Calculated properties

In2PtPd8 (C2/m, monoclinic); r2SCAN meta-GGA; volume-normalized absorption cross section of a small nanosphere in water (400–700 nm): 19 μm²/μm³; volume-normalized absorption cross section of a small nanosphere in water (700–1350 nm): 4.2 μm²/μm³
Ga4Nb5 (P63/mcm, hexagonal); r2SCAN meta-GGA; volume-normalized absorption cross section of a small nanosphere in water (400–700 nm): 13 μm²/μm³; volume-normalized absorption cross section of a small nanosphere in water (700–1350 nm): 4.0 μm²/μm³
Sn6ScLi5 (P2/m, monoclinic); r2SCAN meta-GGA; volume-normalized absorption cross section of a small nanosphere in water (400–700 nm): 14 μm²/μm³; volume-normalized absorption cross section of a small nanosphere in water (700–1350 nm): 3.6 μm²/μm³
La4SbPSe2 (P2/m, monoclinic); r2SCAN+rVV10; volume-normalized absorption cross section of a small nanosphere in water (400–700 nm): 9.9 μm²/μm³; volume-normalized absorption cross section of a small nanosphere in water (700–1350 nm): 19 μm²/μm³
TlZnGd (P63/mmc, hexagonal); r2SCAN meta-GGA; volume-normalized absorption cross section of a small nanosphere in water (400–700 nm): 15 μm²/μm³; volume-normalized absorption cross section of a small nanosphere in water (700–1350 nm): 5.0 μm²/μm³
GaLa2CaN (P4/mmm, tetragonal); r2SCAN+rVV10; volume-normalized absorption cross section of a small nanosphere in water (400–700 nm): 20 μm²/μm³; volume-normalized absorption cross section of a small nanosphere in water (700–1350 nm): 5.9 μm²/μm³
Zn8Ca3Sr (P3m1, trigonal); r2SCAN meta-GGA; volume-normalized absorption cross section of a small nanosphere in water (400–700 nm): 20 μm²/μm³; volume-normalized absorption cross section of a small nanosphere in water (700–1350 nm): 4.1 μm²/μm³
AlAuCa2 (Amm2, orthorhombic); r2SCAN meta-GGA; volume-normalized absorption cross section of a small nanosphere in water (400–700 nm): 42 μm²/μm³; volume-normalized absorption cross section of a small nanosphere in water (700–1350 nm): 5.2 μm²/μm³
Al8ZrLa3 (R3m, rhombohedral); r2SCAN meta-GGA; volume-normalized absorption cross section of a small nanosphere in water (400–700 nm): 11 μm²/μm³; volume-normalized absorption cross section of a small nanosphere in water (700–1350 nm): 3.7 μm²/μm³
Mg12Sr (I4/mmm, tetragonal); r2SCAN meta-GGA; volume-normalized absorption cross section of a small nanosphere in water (400–700 nm): 8.3 μm²/μm³; volume-normalized absorption cross section of a small nanosphere in water (700–1350 nm): 2.1 μm²/μm³
Zn4Au5Pd (P4/mmm, tetragonal); r2SCAN meta-GGA; volume-normalized absorption cross section of a small nanosphere in water (400–700 nm): 19 μm²/μm³; volume-normalized absorption cross section of a small nanosphere in water (700–1350 nm): 2.1 μm²/μm³
W2RuB2 (Pnnm); r2SCAN meta-GGA; volume-normalized absorption cross section of a small nanosphere in water (400–700 nm): 11 μm²/μm³; volume-normalized absorption cross section of a small nanosphere in water (700–1350 nm): 3.7 μm²/μm³
Co3Ti2Zr (P4/mmm, tetragonal); r2SCAN meta-GGA; volume-normalized absorption cross section of a small nanosphere in water (400–700 nm): 8.9 μm²/μm³; volume-normalized absorption cross section of a small nanosphere in water (700–1350 nm): 6.3 μm²/μm³
Ga2PdRuLi4 (P-4m2, tetragonal); r2SCAN meta-GGA; volume-normalized absorption cross section of a small nanosphere in water (400–700 nm): 22 μm²/μm³; volume-normalized absorption cross section of a small nanosphere in water (700–1350 nm): 4.1 μm²/μm³
CoCu2Se4 (C2/m, monoclinic); r2SCAN meta-GGA; volume-normalized absorption cross section of a small nanosphere in water (400–700 nm): 23 μm²/μm³; volume-normalized absorption cross section of a small nanosphere in water (700–1350 nm): 4.4 μm²/μm³
Ga3Pt4La2P (P-4m2, tetragonal); r2SCAN meta-GGA; volume-normalized absorption cross section of a small nanosphere in water (400–700 nm): 22 μm²/μm³; volume-normalized absorption cross section of a small nanosphere in water (700–1350 nm): 5.8 μm²/μm³
Ga8Pd2Rh (C2/m, monoclinic); r2SCAN meta-GGA; volume-normalized absorption cross section of a small nanosphere in water (400–700 nm): 14 μm²/μm³; volume-normalized absorption cross section of a small nanosphere in water (700–1350 nm): 3.7 μm²/μm³
Zn2Ni3Mn (P4/mmm, tetragonal); r2SCAN meta-GGA; volume-normalized absorption cross section of a small nanosphere in water (400–700 nm): 21 μm²/μm³; volume-normalized absorption cross section of a small nanosphere in water (700–1350 nm): 6.4 μm²/μm³
Ir6MnMo (P4/mmm, tetragonal); r2SCAN meta-GGA; volume-normalized absorption cross section of a small nanosphere in water (400–700 nm): 6.6 μm²/μm³; volume-normalized absorption cross section of a small nanosphere in water (700–1350 nm): 2.6 μm²/μm³
Rh2Mg2B (Cmmm, orthorhombic); r2SCAN meta-GGA; volume-normalized absorption cross section of a small nanosphere in water (400–700 nm): 21 μm²/μm³; volume-normalized absorption cross section of a small nanosphere in water (700–1350 nm): 7.6 μm²/μm³
SnZn2Rh4Mg (P4/mmm, tetragonal); r2SCAN meta-GGA; volume-normalized absorption cross section of a small nanosphere in water (400–700 nm): 18 μm²/μm³; volume-normalized absorption cross section of a small nanosphere in water (700–1350 nm): 7.2 μm²/μm³
TiNiPt2 (P4/mmm); r2SCAN meta-GGA; volume-normalized absorption cross section of a small nanosphere in water (400–700 nm): 6.2 μm²/μm³; volume-normalized absorption cross section of a small nanosphere in water (700–1350 nm): 2.1 μm²/μm³
Tc2La2Cl (P63/mmc, hexagonal); r2SCAN+rVV10; volume-normalized absorption cross section of a small nanosphere in water (400–700 nm): 11 μm²/μm³; volume-normalized absorption cross section of a small nanosphere in water (700–1350 nm): 3.9 μm²/μm³
Pd3Al (I4/mcm); r2SCAN meta-GGA; volume-normalized absorption cross section of a small nanosphere in water (400–700 nm): 16 μm²/μm³; volume-normalized absorption cross section of a small nanosphere in water (700–1350 nm): 5.1 μm²/μm³
GaPt2ScLa (I-4m2, tetragonal); r2SCAN meta-GGA; volume-normalized absorption cross section of a small nanosphere in water (400–700 nm): 19 μm²/μm³; volume-normalized absorption cross section of a small nanosphere in water (700–1350 nm): 6.5 μm²/μm³
Mg7Au (Fm-3m); r2SCAN meta-GGA; volume-normalized absorption cross section of a small nanosphere in water (400–700 nm): 6.9 μm²/μm³; volume-normalized absorption cross section of a small nanosphere in water (700–1350 nm): 1.5 μm²/μm³
Y4GaCBi (Cmcm, orthorhombic); r2SCAN meta-GGA; volume-normalized absorption cross section of a small nanosphere in water (400–700 nm): 16 μm²/μm³; volume-normalized absorption cross section of a small nanosphere in water (700–1350 nm): 5.6 μm²/μm³
Al3Ir2La2 (C2/m, monoclinic); r2SCAN meta-GGA; volume-normalized absorption cross section of a small nanosphere in water (400–700 nm): 17 μm²/μm³; volume-normalized absorption cross section of a small nanosphere in water (700–1350 nm): 6.1 μm²/μm³
Al2IrSr (Cmcm, orthorhombic); r2SCAN meta-GGA; volume-normalized absorption cross section of a small nanosphere in water (400–700 nm): 29 μm²/μm³; volume-normalized absorption cross section of a small nanosphere in water (700–1350 nm): 6.4 μm²/μm³
Al18Mo2Mg3 (Fd-3m, cubic); r2SCAN meta-GGA; volume-normalized absorption cross section of a small nanosphere in water (400–700 nm): 8.3 μm²/μm³; volume-normalized absorption cross section of a small nanosphere in water (700–1350 nm): 2.7 μm²/μm³
Ga4Hf2Y (I4/mmm, tetragonal); r2SCAN meta-GGA; volume-normalized absorption cross section of a small nanosphere in water (400–700 nm): 14 μm²/μm³; volume-normalized absorption cross section of a small nanosphere in water (700–1350 nm): 6.6 μm²/μm³
VNiRhZn (P4mm); r2SCAN meta-GGA; volume-normalized absorption cross section of a small nanosphere in water (400–700 nm): 10 μm²/μm³; volume-normalized absorption cross section of a small nanosphere in water (700–1350 nm): 4.2 μm²/μm³